Formula; Symmetry; System; Functional; Remark; Polycrystalline longitudinal sound velocity [km/s]; Transverse sound velocity v_t of the polycrystalline aggregate [km/s]; Debye temperature from elastic constants [K]; experiment
CdSnGa4O8; F-43m; -; MACE-MPA-0 (machine-learned potential); -; 5.002; 1.825; 266.9; -
cubic perovskite PbSnO3; Pm-3m; -; PET-OMat-S (machine-learned potential); -; 5.316; 2.993; 410.7; -
zincblende Si0.5Ge0.5; -; -; LDA; -; 6.457; 3.925; 471.1; -
CuAu-ordered In0.5Ga0.5Sb; P-4m2; -; PBEsol; doubtful: the run may have ended in a false, metastable or unconverged electronic or spin state; 3.693; 2.003; 210.5; -
GeSiO4; F-43m; -; MACE-MPA-0 (machine-learned potential); -; 8.812; 4.218; 527.5; -
B1 PbS; -; rock-salt (B1) input geometry; r2SCAN+rVV10; -; 3.721; 2.091; 233.1; longitudinal speed of sound 3460 m/s (NaCl type), transverse speed of sound 1900 m/s (300 K, ultrasonic pulse-echo), Debye temperature 229 K (rock salt, 300 K)
rocksalt CdS; -; -; MACE-MPA-0 (machine-learned potential); -; 4.414; 2.309; 279.3; "CdS (P63mc): transverse speed of sound 1.8 km/s (300 K), Debye temperature 219 K; CdS (hexagonal, point group 6mm, P63mc): longitudinal speed of sound 4500 m/s (single crystal, extensional mode)"
Sc3SnC; Pm-3m; same cell size and shape as Sc3AlC; PET-OMat-S (machine-learned potential); -; 6.745; 4.153; 517.1; -
Cs2CdPbI6; Fm-3m; -; PET-MAD-S 1.6 (machine-learned potential); -; 2.417; 1.255; 116.3; -
rocksalt GeSe; Fm-3m; -; PET-MAD-S 1.6 (machine-learned potential); -; 4.376; 2.573; 301.1; -
ZrCd2; Fd-3m; -; PET-OMat-S (machine-learned potential); -; 4.169; 2.233; 266.4; -
CsCl-type IrAl; -; -; PBE; -; 5.245; 2.675; 372.2; -